CdMnTe2 (space group P4/mmm); DFT-PBE (remark: not the ground state); net spin moment 1.20 Bohr magnetons per atom
Mn3S2Te (space group P3m1); optB86b-vdW (remark: not the ground state); net spin moment 2.41 Bohr magnetons per atom